## SiO2(101) (α-cristobalite, single SiOH: 4.9 nm⁻²), intact adsorbed InI3, adsorbed at an areal density of 0.61/nm²
r2SCAN on r2SCAN+rVV10 geometries results
ΔE_vac relative to the adsorbate-free surface: 0.28 eV

## a-HfO2 (6.7 F/nm²), C atom (bonded to 3 H and O) of intact adsorbed MeOH, adsorbed at an areal density of 0.84/nm²
PBEsol ΔSCF on r2SCAN+rVV10 geometries results
remark: its lab check passed, but had no case like this; one small patch, and a learned potential made the glass; the surface is metastable, as it has a lower form; a bond of the surface opens
C 1s binding energy (referenced to the vacuum level of the adsorbate-free surface, calibrated to one measured line): 292.57 eV